First-principles data

* Ba2 O4 Si1 (space group I4/mmm): PBEsol calculated E_g 2.9 eV
* Ag2HgGeS4 (space group I-42m), -3% biaxial strain in the (001) plane: optB86b-vdW calculated direct band gap 0.315 eV
* Al3 P2 Sb1 (space group Imm2): PBEsol polycrystalline shear wave velocity 3.495 km/s, Θ_D (elastic) 407.2 K
* Cu1 Pd2 Sn4 (space group R-3m): PBEsol incompressibility 96 GPa
* Al2BiSbO8 (space group Cmmm): PBEsol (remark: without LO-TO splitting) top zone-centre optical mode 756 cm⁻¹
* Ba1 Ca2 O5 Si1 (space group P-42m): r²SCAN+D4 volume per atom 15 Å3/atom
* B1 C1 Ti2 (space group Amm2): r2SCAN (remark: without LO-TO splitting) top zone-centre optical mode 670 cm⁻¹
* Ag1 Ba1 Ge1 Sr1 (space group R3m): PET-MAD-S 1.6 (machine-learned potential) volume per atom 39 Å3/atom
* Ru3Ni2Al5 (space group P4/mmm): r2SCAN phonon-limited in-plane resistivity ρ_ab at 300 K 10.55 uOhm cm, c-axis resistivity due to electron-phonon scattering at 300 K 24.28 uOhm cm, electron-phonon coupling strength λ 0.306, electron mean free path at 300 K 8.831 nm
* Au3 B2 Ba1 (space group P6/mmm): PBEsol elastic stiffness constant C33 219.2 GPa, elastic stiffness constant C44 57.66 GPa, orientationally averaged unscreened plasma frequency 5.497 eV, bare in-plane plasma frequency ω_p,ab 5.138 eV, c-axis Drude plasma frequency 6.152 eV, bulk resistivity × MFP, directional mean 12.02 10⁻¹⁶ Ω m²
* Mo1 Ni2 W1 (space group Pm): r2SCAN calculated E_g 0.0 eV
* B1 S3 Y1 (space group C2/m), +2.25% biaxial strain in (001), no Poisson relaxation: DD-RSH-CAM calculated E_g 2.7 eV
* Ge1 Sc3 Se2 (space group Immm), +3% [100] uniaxial strain: HSE12 DOS within ~0.2 eV of E_F 0.239 states/eV per atom, total energy per atom referenced to zero strain 7.214 meV atom⁻¹, stress along the uniaxial loading direction (positive for tension) 3.763 GPa
* H1 Li1 O3 Y2 (space group Immm): PBEsol+U calculated E_g 1.9 eV
* Ni2 Pt7 (space group P-31m), pressurized to 7.5 GPa: PBEsol DOS within ~0.2 eV of E_F 1.557 states/eV per atom, near-E_F spin polarization -37.70 %, highest spin magnetic moment among all atomic sites 0.834 μB
* Au2AgZn (space group P4/mmm): rMS-RPBEl calculated E_g 0.0 eV
* Al1 As2 Ga2 P1 (space group I-4m2): r2SCAN lowest ω_opt(Γ) (< 0 if imaginary) 88.19 cm⁻¹, orientationally averaged electronic relative permittivity ε_r,∞ 9.611, long-wavelength index of refraction (isotropic average) 3.100
* Co1 Pd3 (space group P4/mmm), +2% equibiaxial strain in (001): LDA net magnetization 0.7 μ_B/atom [experimental value: unstrained Co1 Pd3 (phase not stated): saturation moment per atom 0.84 μB]
* Au1 Sr2 (space group Pnnm), -1.2% equibiaxial strain in (010): r²SCAN+SOC volume per atom 41 Å3/atom
* B2 Co2 Mn1 Ni1 (space group Fmm2), under +2.25% shear between [001] and [100]: PBEsol+DMFT maximum long-time d-shell magnetic moment in the paramagnetic phase 2.612 μB, instantaneous d-shell moment (maximum over sites) 3.019 μB
* alpha-BaZrP2O8 (space group C2/m): MACE-MPA-0 (machine-learned potential) highest zone-center phonon frequency of the computed cell 1127 cm⁻¹
* Ge3 Hf3 N8 (space group R-3m), +3% equibiaxial strain in (11-20): PBE0 calculated direct band gap 3.106 eV
* Pd3 Se5 Sn1 (space group R3): SOGGA DOS within ~0.2 eV of E_F 0.371 states/eV per atom
* Nb1 Ta1 W2 (space group Imm2): PBEsol lowest ω_opt(Γ) (< 0 if imaginary) 141.5 cm⁻¹, electron-phonon coupling strength λ 0.279, electron mean free path at 300 K 14.15 nm
* In4 S4 Se1 Te1 (space group Imm2): r2SCAN formation energy from the elements -0.7 eV/atom
* Ag1 Co2 Ru1 (space group P3m1): PBEsol+SOC net magnetization 0.8 μ_B/atom
* ScAgZnAl (space group F-43m): HSE06 incompressibility 92 GPa
* Hf1 Ni1 Sn1 (space group P63/mmc): HSE06 (remark: doubtful: it includes the strain energy of another functional's geometry) formation energy from the elements -0.4 eV/atom
* Ga1 Nb1 Zn2 (space group P4/mmm), -0.75% [100] uniaxial strain: PBEsol calculated E_g 0.0 eV
* Al1 As1 B2 P2 (space group Imm2): N12 longitudinal acoustic velocity (polycrystalline average) 8.312 km/s, polycrystalline shear wave velocity 5.022 km/s, Θ_D (elastic) 677.2 K
* B3 MgSe, +3% equibiaxial strain in (110): r2SCAN total energy per atom referenced to zero strain 12.50 meV atom⁻¹, average in-plane normal stress (+ tensile, − compressive) 2.556 GPa
* tetragonal WO3 (space group P4/nmm), under +1.5% shear between [001] and [110]: vdW-DF3-opt1 (remark: without LO-TO splitting) top zone-centre optical mode 1038 cm⁻¹